| Compound | Space group | Theory | Enthalpy of mixing ΔH_mix from the I4/mmm end members WPd3 and WPt3 [meV atom⁻¹] |
|---|---|---|---|
| PtPd2W | Fmmm | EAM (force field) | -8.098 |